Crystal; Space group; System; Method; Remark; Result
the reaction SiFI3* → SiI3* + F* on Ni-terminated δ-Ni2Si(100) (axes b < a < c); -; -; r²SCAN+rVV10//rev-vdW-DF2; "the same calculation in rev-vdW-DF2 missed its lab check; only an estimate, as no saddle converged; further bonds break past the saddle"; "intrinsic activation energy of the surface step, from the adsorbed reactant 0.47 eV; transition-state energy relative to the gas-phase reactant -1.50 eV"
gaseous CoO(OH)2⁻; -; quintet, anion of: dihydroxooxocobalt; ωB97X-D3(BJ); -; "Hirshfeld charge q(Co) 0.28 e; Hirshfeld partial charge on the terminal oxygen bound to the central cobalt -0.54 e; Hirshfeld charge per hydroxo ligand -0.37 e; spin population (Hirshfeld) of the cobalt atom 2.86; Hirshfeld spin population on the terminal O atom bonded to the central Co 0.79; Hirshfeld N_α − N_β for each hydroxo ligand 0.18"
gas-phase ion-pair formation e⁻ + MoCp(CO) → Mo(CO)⁺ + Cp⁻ + e⁻; -; -; B2GP-PLYP-D3(BJ)//ωB97X-D3(BJ); "not checked against measurements; a ground state's spin is unsure; spin-contaminated"; thermodynamic energy threshold E_thr at 0 K 8.95 eV
methylated amorphous SiO₂ with 2.8 Si-CH₃/nm² and 1.4 OH/nm² (model of SiOCH); -; hydridodimethylaluminium adsorbed, simulation cell cross-section 1.45 nm²; transition-state theory on rev-vdW-DF2//r²SCAN+rVV10; "not checked against measurements; one patch of a glass that a learned potential made; the slab may have a lower form"; "Arrhenius desorption activation energy of the intact molecule at 250 °C 0.89 eV; log10 of the rate coefficient for molecular desorption in s⁻¹ at 150 °C 7.0; log10 of the rate coefficient for molecular desorption in s⁻¹ at 250 °C 9.1; log10 of the rate coefficient for molecular desorption in s⁻¹ at 350 °C 10.5; log10 of the rate coefficient for molecular desorption in s⁻¹ at 450 °C 11.4"
In-O cleavage by aqueous HO₂⁻ (O-O bond preserved) in an In(OH)₂(H₂O)-OIn(OH)₂(H₂O) cluster representing In₂O₃; -; 3 extra explicit H2O, [etchant] = 1 M, incoming ligand coordinates to the metal first; ωB97M-V/SMD//B3LYP-D4; "this method missed its lab check; the metal has fewer neighbors than in many solids, so may react far more easily than its film; the metal may hold too few waters; ωB97M-V's barriers on metals are below measured ones; forms with a further bridge, which can be much lower, were left out"; "gas-phase electronic component of the free-energy barrier at 25 °C 59.2 kJ/mol; continuum solvation contribution to the Gibbs energy of activation at 25 °C -19.4 kJ/mol; ΔZPE term of the free-energy barrier ΔG‡ at 25 °C -1.5 kJ/mol; thermal correction to ΔH‡ at 25 °C (ZPE not included) -2.3 kJ/mol; -TΔS term in the Gibbs free energy barrier at 25 °C 4.1 kJ/mol"
Cr(CO)₆ adsorbed on the bare (111) facet of Ir; -; molecular adsorption, coverage 0.98 nm⁻²; r²SCAN+rVV10; at best metastable, as a reacted form is lower in r2SCAN+rVV10; "deformation energy of the surface 0.00 eV; adsorbate strain energy (distortion/interaction analysis) 0.02 eV; interaction energy of the deformed adsorbate and surface -0.57 eV; nonlocal correlation contribution to the adsorption energy (dispersion) -0.48 eV"
an isolated pair of neutral Sn and Ba atoms; -; lowest electronic state found, classical scattering by the repulsive part of the potential, by centre-of-mass energy; scalar-relativistic ωB97M-V; not checked against measurements; "cross section for momentum transfer at an energy of 100 eV 6.13 Å²; cross section for momentum transfer at an energy of 300 eV 3.81 Å²; cross section for momentum transfer at an energy of 1000 eV 2.13 Å²; cross section for momentum transfer at an energy of 3000 eV 1.13 Å²"
interstitial hydrogen near the interface between amorphous Hf₀.₅Zr₀.₅O₂ and the underlying amorphous SiO₂; -; 4.5 Å from interface 1 in a-Hf₀.₅Zr₀.₅O₂, bonded to 1 O for q = +2 and to 1 Hf + 1 Zr for q = -2; DFT-HSE06; "one site in one model; a metastable level; the glass itself may hold the carrier; the H stays a proton, with its electrons on the stack's own atoms; this method missed its lab check; includes rebonding"; "ε_vert(0→+1) − E_VBM(a-Hf₀.₅Zr₀.₅O₂) 3.55 eV; reorganisation energy released in charge state +1 after vertical charge transition from 0 1.72 eV; ΔQ between the relaxed geometries of charge states +1 and 0 7.4 amu^½ Å"
CF₂CO* dissociation to CFCO* + F* at the (0001) surface of ruthenium; -; -; harmonic transition-state theory on r²SCAN+rVV10//rev-vdW-DF2; the same calculation in rev-vdW-DF2 missed its lab check on barriers; "lg(k_fwd/s⁻¹) at 200 °C 8.8; lg(k_fwd/s⁻¹) at 300 °C 9.6; lg(k_fwd/s⁻¹) at 400 °C 10.1; log10 of the reverse reaction rate per site in s⁻¹ at unit coverages and 300 °C 1.3; common logarithm of the reaction probability per molecule striking the surface from the gas at 300 °C 0.0"
CH₂CH on CH₃C-precovered Rh(111) (6.0 CH₃C/nm²); -; cell cross-section 1.01 nm^2; r²SCAN+rVV10//rev-vdW-DF2; "the same calculation in rev-vdW-DF2 missed its lab check on clean surfaces; the slab's lower magnetic state isn't used"; "formation energy ΔE_f with respect to gaseous CH₄ and H₂ 1.95 eV; change in adsorbate binding energy from the clean surface (positive = weakened, negative = strengthened) 0.37 eV"
rutile (TiO₂); -; Cu dopant on a Ti site (Cu_Ti), under the most favourable growth conditions for the dopant, Δμ_Cu = -0.47 eV and Δμ_Ti = -7.76 eV relative to the elemental phases; r²SCAN with HSE06 band edges; not checked against measurements; "ΔE_f(q = -1) with the Fermi energy at the VBM 3.07 eV; ΔE_f(q = -2) with the Fermi energy at the VBM 4.45 eV; ΔE_f(q = -3) with the Fermi energy at the VBM 6.85 eV; midgap formation energy 1.07 eV"
InGaZnO₄ with an amorphous structure; -; "Ga atom (bonded to 4 O; 2.89 Å from the defect) at interstitial H (charge -1; as a hydroxyl; nearest metals Ga at 2.4 Å, Ga at 2.5 Å, Zn at 2.8 Å, Ga at 2.9 Å and Ga at 3.1 Å)"; LAK on r²SCAN geometries; "such values missed their lab check; a learned potential made the glass; metals trap two of the electrons, and in HSE06 such forms are almost never as stable as charge +1"; ⁷¹Ga NMR quadrupolar coupling parameter C_Q 15.5 MHz
amorphous Al₂O₃ with 7.2 OH/nm²; -; inhibitor layer of bis(dimethylamino)dimethylsilane (bound by SiMe2(NMe2)2 + H* → SiC4H12N* + C2H7N), simulation cell cross-section 1.11 nm²; HSE06-D3(BJ)//r²SCAN+rVV10; "r2SCAN+rVV10 missed its lab check on layers' densities and losses; one patch of a glass that a learned potential made; the full layer is bonded otherwise than a lone molecule; the slab has a lower form"; areal density at saturation (limit: no sites left, or further molecules bound more than 0.6 eV less strongly than the first) 1.8 molecules per nm²
the gas-phase oxidative addition Ir(EtCp) + CH3CH2I → Ir(C2H5)(EtCp)I; -; -; ωB97X-D3(BJ); -; "interatomic distance of the former C–I bond in the product 3.28 Å; Mayer's bond order for the ruptured carbon-iodine bond in the reaction product 0.02; distance between the newly bonded Ir and C atoms in the product 2.06 Å; Mayer's bond order for the new iridium-carbon bond in the reaction product 0.92; distance between the newly bonded Ir and I atoms in the product 2.57 Å; Mayer's bond order for the new iridium-iodine bond in the reaction product 0.92"
bare Cu(111) surface; -; reaction Ru(EtCp)(dmpd) → Ru(dmpd)* + EtCp* (Ru(EtCp)(dmpd) = (2,4-dimethylpentadienyl)(ethylcyclopentadienyl)ruthenium), simulation cell cross-section 0.88 nm²; RPBE//r²SCAN+rVV10; "r2SCAN+rVV10 missed its lab check on barriers; crowded by its periodic images; the saddle covers only part of the step"; "activation energy E_a referenced to the adsorbed state 2.41 eV; E_TS relative to the separated reactants 2.93 eV"
an isolated pair of neutral H and V atoms; -; lowest electronic state found, spin-unrestricted; scalar-relativistic r²SCAN; -; "number of excess majority-spin electrons at a distance of 0.6 Å 4; number of excess majority-spin electrons at a distance of 0.7 Å 4; number of excess majority-spin electrons at a distance of 0.8 Å 4; number of excess majority-spin electrons at a distance of 0.9 Å 4; number of excess majority-spin electrons at a distance of 1 Å 4; number of excess majority-spin electrons at a distance of 1.1 Å 4"
diamond cubic Si; Fd-3m; Sn on Si's site next to interstitial C, charge +1, spin 1/2, about Cs symmetry, nucleus: Si with 1 C at 1.83 Å, 3 Si at 2.33 to 2.65 Å and 1 Sn at 2.70 Å, 1.83 Å from the atom with the most spin; PBEsol on HSE06 geometries; sensitive to the k-mesh; net spin within the atom's Voronoi cell 0.017 electrons
reaction RhF₂(NH₂)(g) → RhF₂(g) + NH₂(g); -; -; CCSD(T)//ωB97X-D3(BJ); "not checked against measurements; a ground state's spin is unsure"; D_0 1.89 eV
SiMe3F adsorbed on bare RuAl(110); -; molecular adsorption, coverage 1.00 nm⁻²; r²SCAN+rVV10; at best metastable, as a reacted form is lower in r2SCAN+rVV10; "shortest F-Ru bond length between adsorbate and surface 2.45 Å; largest change in Si-F bond length on adsorption 0.025 Å; largest change in C-H bond length on adsorption 0.021 Å"
gas-phase ion-pair formation e⁻ + MgCl(NHMe) → MgCl⁻ + NHMe⁺ (rearranged) + e⁻; -; -; PBE0-D3(BJ)//ωB97X-D3(BJ); not checked against measurements; thermodynamic energy threshold E_thr at 0 K 7.49 eV
the gas-phase dissociative electron attachment e⁻ + ZrF(NMe2) → Zr(NMe2)⁻ + F; -; -; CCSD(T)//ωB97X-D3(BJ); "not checked against measurements; a ground state's spin is unsure"; thermodynamic energy threshold E_thr at 0 K 6.13 eV
thermal ALD process for WSi₂ with W(CO)₆ as the first precursor and SiH₂Cl₂ as the second reactant on Si-terminated tetragonal WSi₂(112); -; doses: 10 Pa for 2 s then 100 Pa for 10 s, with 5 s purges; a mean-field microkinetic model on optB88-vdW//rev-vdW-DF2 (worse than guessing on published processes); "this model missed its lab check; growth from the precursor alone may be false; the model has no sink for the precursor's carbon, so any that stays limits growth; unlimited, CVD-like growth from an endless supply of gas, off the film's composition, with solid WC favoured"; "net Si GPC at 300 °C 0.00 atoms/nm²; net W GPC at 300 °C 3.6 atoms/nm²"
BN; F-43m; slip by 1/2[1-10] on (111), in the glide set; HSE06 on r²SCAN geometries; "not checked against measurements; the true top may lie between two points"; γ_us (normal and lateral relaxation) 3694 mJ/m²
half-Heusler MgCuSn; -; -; RPBE; not checked against measurements; squared Drude plasma energy 45.2 eV²
wurtzite GaN alloyed with Yb at 25% of the cation sites; -; stress-free, one Ga₃₆Yb₁₂N₄₈ SQS, homogeneous ferroelectric reversal along the path through the layered-hexagonal nonpolar reference; DFT-r2SCAN; not checked against measurements; "energy barrier for polarization reversal 308.3 meV per formula unit; energy of the switched state relative to the initial state, with the dopant sites unchanged 7.4 meV per formula unit; P_s = ΔP/2 along the c axis 115.5 μC/cm²"
amorphous In-Ga-Zn oxide (In:Ga:Zn = 10:1:1); -; "Zn atom (bonded to 4 O; 1.94 Å from the defect) at an O vacancy (charge +2; the missing O was bonded to 2 In, 1 Ga and 1 Zn; nearest metals Zn at 1.9 Å, In at 2.3 Å, In at 2.5 Å, Ga at 2.5 Å and Ga at 3.6 Å)"; LAK on r²SCAN geometries; "such values missed their lab check; a learned potential made the glass"; C_Q (e²qQ/h) of ⁶⁷Zn 26.9 MHz
aqueous conversion of [MoCl(OH)3(H2O)2] (distorted octahedral, triplet) to [MoCl(OH)3(H2O)] (trigonal bipyramidal, triplet); -; water gained or lost referenced to the liquid; r²SCAN-D4/SMD//B3LYP-D4 with no outer waters; not checked against measurements; standard Gibbs energy difference (products − reactants) at 25 °C -0.2 kJ/mol
bare W(110); -; "reaction SiH(NMe2)3 → Si(NMe2)3* + H* (SiH(NMe2)3 = tris(dimethylamino)silane) at a full inhibitor layer of (dimethylamino)trimethylsilane (bound by SiMe3(NMe2) → SiC5H14N* + ½ H2; 2.0 per nm²), less one molecule per cell,, 1.48 nm² cell"; optB88-vdW//r²SCAN+rVV10; "not checked against measurements; from a constrained structure, not a true saddle"; E_TS relative to the separated reactants -2.33 eV
the (310) twin boundary in monoclinic HfO2; -; -; DFT-HSE06; "not checked against measurements; a lower structure may exist"; W_sep (work of separation) 2.50 J m-2
vacancy on an outer site of S in free-standing monolayer TiS3; -; -; dielectric-dependent range-separated hybrid r²SCAN; -; "q at E_F = E_VBM + E_g/2 0.00 e; only stable charge state 0.00 e"
third intermediate in the aqueous cleavage of the Si-N bond of Si(NHSiH3)2(OH)-NHSiH3 (a cluster model of silicon nitride) by H2SO4; -; "3 further explicit waters, etchant at 1 mol/L, its parts already together, associative path; at this point: adduct"; ωB97M-V/SMD//B3LYP-D4; -; "WBI of the Si–N bond to the leaving group 0.46; q_IAO(central Si) 1.75 e; net atomic charge of the leaving N from IAO population analysis -0.94 e"
β-SiC; -; interstitial Zn atom (Znᵢ), 1E20 defects/cc, defect charge +2, free-carrier scattering off; PBEsol (partly with r²SCAN force constants) + T-matrix and Boltzmann transport; "the same calculation in r2SCAN missed its lab check on dopants that give free carriers; the defect's scattering is probably a little low; may not be converged in the phonon mesh"; "relative reduction in κ_ph (300 K) 61 %; additional thermal resistivity at 300 K 3.2 m K/kW"